Computed values

Task: estimate the LDA result for InAl2As3 (Imm2) (-1% uniaxial strain along [001]).
Answer: m_e* 0.08 m₀

Q: What does TASK give for copper niobate (CuNb2O6) (P4_2/mnm)?
A: The maximum atom-resolved spin moment is 0.683 Bohr magnetons.

Q: What does r2SCAN give for InMnVF6 (P312)?
A: The heat of formation is -2.78 eV atom⁻¹.

Task: estimate the DD-PBE0 result for BaSr2AlO4F (I4/mcm) (-0.8% biaxial strain in the (110) plane).
Answer: calculated minimum direct band gap 7.460 eV

Q: What does mTASK give for MgPd4Ag4 (I4/mmm) ((110) plane strained biaxially by -3%)?
A: The density of states within about 0.2 eV of the Fermi energy is 0.296 states/eV per atom.

Q: What does PET-OMat-S+D3(BJ) (machine-learned potential) give for In3Al4AsBi6 (R3m)?
A: The heat of formation is 0.14 eV atom⁻¹.

Task: estimate the MACE-MPA-0 (machine-learned potential) result for titanium(IV) nitride (Ti3N4) (Pnma).
Answer: atomic volume 10.1 Å^3/atom

Task: estimate the PET-MAD-S 1.6 (machine-learned potential) result for MgZnSe2 (P-6m2).
Answer: modulus of rigidity (Hill average) 20.32 GPa, polycrystalline Young's modulus (Hill) 54.35 GPa, C11 89.21 GPa, C12 62.44 GPa, C13 35.61 GPa and C33 70.34 GPa